Computed values

[HISS] 2 H added to a regular Ge-Ge bond near the interface of GeO2 on the (001) face of Ge (model 2), Ge side of interface 1, d = 0.0 Å (remark: one site in one model; shallow levels aren't counted; the passivant doesn't stay bonded at the defect; the defect moves or rebonds away from this site): stable charge state at the Ge VBM = 2 e, charge state of lowest formation energy at the Ge conduction band minimum = 0.00 e